Calculated properties

PBE0+SOC gives Ga2Al5P4Sb3 [R3m] (+1.5% biaxial strain in the (11-20) plane) a volume of 24.5 Å3/atom.